Computed values

According to r2SCAN+rVV10, In4Se (I4/m) has a net spin moment of 0.00 Bohr magnetons per atom. According to HSE06+D3, HgTeSe2 (P21) has a net spin moment of 0.00 Bohr magnetons per atom. At the r2SCAN+U level, Na5Cu3HAs4O16 (P1) shows a net spin moment of 0.00 Bohr magnetons per atom. At the DFT-r2SCAN level, dimagnesium titanate (P4122) shows a net spin moment of 0.00 Bohr magnetons per atom. At the optB86b-vdW level, Y4CI5 (C2/m) shows a net spin moment of 0.00 Bohr magnetons per atom. At the DFT-r2SCAN level, Sc3Se4 (Cmmm) shows a net spin moment of 0.00 Bohr magnetons per atom. At the DFT-r2SCAN level, Y5AlTe4 (I4/m) shows a net spin moment of 0.00 Bohr magnetons per atom. According to r2SCAN+U, TiMn2Ba3O9 (R-3m) has a net spin moment of 0.00 Bohr magnetons per atom. At the DFT-r2SCAN level, CuRhLa (Pnma) shows a net spin moment of 0.00 Bohr magnetons per atom. At the DFT-r2SCAN level, MnZrSi (Pnma) shows a net spin moment of 0.00 Bohr magnetons per atom. At the r2SCAN+rVV10 level, Pd2ScBa (Pmmn) shows a net spin moment of 0.00 Bohr magnetons per atom. According to DFT-HSE06, Sc2GeO5 (C2/c) has a net spin moment of 0.00 Bohr magnetons per atom. According to DFT-HSE06, Sr3Fe2O5 (Immm) has a net spin moment of 0.00 Bohr magnetons per atom. According to DFT-r2SCAN, Rh6Tb2Si (Fm-3m) (remark: 4f moments left out) has a net spin moment of 0.00 Bohr magnetons per atom. According to DFT-PBEsol, La5NaTe8 (I-4) has a net spin moment of 0.00 Bohr magnetons per atom. According to DFT-r2SCAN, NiZr3H (Cmcm) has a net spin moment of 0.00 Bohr magnetons per atom. At the DFT-HSE06 level, monoclinic silver orthovanadate shows a net spin moment of 0.00 Bohr magnetons per atom. According to DFT-r2SCAN, Ni5SrP2 (Immm) (remark: the magnetic order is undecided) has a net spin moment of 0.05 Bohr magnetons per atom. According to DFT-r2SCAN, AuCsO2 (Cmcm) has a net spin moment of 0.00 Bohr magnetons per atom. At the r2SCAN+U level, MnLiP2O7 (P21) shows a net spin moment of 0.36 Bohr magnetons per atom. According to optB86b-vdW, CdGeO3 ilmenite (R-3) has a net spin moment of 0.00 Bohr magnetons per atom. According to DFT-r2SCAN, CsCl-type ruthenium monosilicide (Pm-3m) has a net spin moment of 0.00 Bohr magnetons per atom. At the DFT-r2SCAN level, Nb3Sb2Te5 (I-43m) shows a net spin moment of 0.00 Bohr magnetons per atom. According to DFT-r2SCAN, In2Ba5Sb6 (Pbam) has a net spin moment of 0.00 Bohr magnetons per atom. At the DFT-r2SCAN level, Ti6Ge5 (Ibam) shows a net spin moment of 0.00 Bohr magnetons per atom. At the DFT-r2SCAN level, LaZrIr (Cmcm) shows a net spin moment of 0.00 Bohr magnetons per atom. According to DFT-r2SCAN, CoBa3O5 (I4/mcm) (remark: the magnetic order is undecided) has a net spin moment of 0.56 Bohr magnetons per atom. At the DFT-r2SCAN level, Ni2W (Immm) shows a net spin moment of 0.00 Bohr magnetons per atom. At the HSE06+D3 level, Bi4MgTe7 (P-3m1) shows a net spin moment of 0.00 Bohr magnetons per atom. According to DFT-HSE06, ordered In0.75Al0.25P (P-43m) has a net spin moment of 0.00 Bohr magnetons per atom. According to DFT-r2SCAN, D024 Pd3Ti has a net spin moment of 0.00 Bohr magnetons per atom. According to r2SCANh, ilmenite zinc tin trioxide has a net spin moment of 0.00 Bohr magnetons per atom.